1. (010) CaAuInGa surface in Cmc2₁, thickness t = 10.5 Å: r²SCAN average nearest-neighbour interatomic distance 2.814 Å, geometric slab thickness excluding atomic radii 8.644 Å, closest atom–atom distance 2.649 Å